Computed values

tetragonal Ti₂N (dititanium nitride) (P4₂/mnm), anti-rutile-type structure, in shear on (010) along [001], other stresses relaxed
functional: PBEsol
remark: not checked against measurements
engineering shear strain at peak shear stress: 17.5 %